Computed values

When S at a vacancy trap site in Co (space group P63/mmc) (ferromagnetic, S with 12 Co neighbors) is calculated with RPBE (remark: not checked against measurements), the interstitial S–vacancy binding energy without zero-point correction (positive = attractive) is 3.46 eV and the interstitial S–vacancy binding energy including zero-point energy (positive = attractive) is 3.52 eV.